Computed values

Q: What does r2SCAN+rVV10 give for KBi₅S₈ (Cm)?
A: The theoretical density is 5.59 g/cc and the cohesion energy is 3.27 eV/atom.

Q: What does DFT-r2SCAN give for TmMoO₄ (C2/c)?
A: The theoretical density is 7.76 g/cc and the formation energy with respect to competing phases is 12 meV per atom.